First-principles data

| Crystal | System | Functional | Remark | E_seg at the most favorable segregation site, relative to a substitutional site in bulk Al (negative if bound) [eV] |
|---|---|---|---|---|
| Ni at the Σ5 (310)[001] symmetric tilt grain boundary in fcc Al | one solute atom per 1.01 nm² | DFT (PBEsol) | the same calculation in r2SCAN missed its lab check; may depend on the cell's size | -0.97 |